In1 N4 Y3 (space group Pm$\bar{3}$m) | WC (remark: doubtful: it includes the strain energy of another functional's geometry) | energy of mixing from YN and InN in the Fm-3m structure 30.10 meV/atom